Computed values

Q: What does r2SCAN+rVV10 give for InGeTe₂ (R-3m)?
A: The formation energy per atom is -0.19 eV/atom.

Task: estimate the r²SCAN result for cubic V₂ZrO₇ (Pa-3).
Answer: formation energy per atom -2.89 eV/atom

Q: What does r2SCAN+U+rVV10 give for VNbO₅ (P2₁/c)?
A: The formation energy per atom is -2.62 eV/atom.

Task: estimate the r²SCAN result for Cs6Si43H6 (R32).
Answer: formation energy per atom 0.03 eV/atom

Task: estimate the r²SCAN result for Bi₃InCuPt₄ (P-6m2).
Answer: formation energy per atom -0.26 eV/atom

Task: estimate the r2SCAN+rVV10 result for Be₁₁BaAs₂P₆ (I-4m2).
Answer: formation energy per atom -0.42 eV/atom

Q: What does r²SCAN give for Zr₂CCl₂ (P-3m1)?
A: The formation energy per atom is -1.74 eV/atom.

Q: What does r2SCAN+rVV10 give for Y4Sb3Te5 (P-42m)?
A: The formation energy per atom is -1.33 eV/atom.

Q: What does r2SCAN+rVV10 give for Cs2InSb2 (Cmcm)?
A: The formation energy per atom is -0.55 eV/atom.

Q: What does rev-vdW-DF2 give for Zr₂ScN₂S₂ (R-3m)?
A: The formation energy per atom is -1.89 eV/atom.

Q: What does vdW-DF3-opt2 give for Re₂PdO₈ (P-4)?
A: The formation energy per atom is -1.41 eV/atom.

Q: What does r2SCAN+rVV10 give for Sb₂O₂ClF (Pc)?
A: The formation energy per atom is -1.57 eV/atom.

Q: What does r2SCAN+rVV10 give for In₄MgP₄Te (P3m1)?
A: The formation energy per atom is -0.42 eV/atom.

Task: estimate the r2SCAN+U result for Na₆Fe₃P₄O₁₆ (I-43d).
Answer: formation energy per atom -2.32 eV/atom

Q: What does r2SCAN+rVV10 give for PdTe₃ (R-3m)?
A: The formation energy per atom is -0.16 eV/atom.

Q: What does HSEsol give for SnBa₃S (Pnma)?
A: The formation energy per atom is -1.34 eV/atom.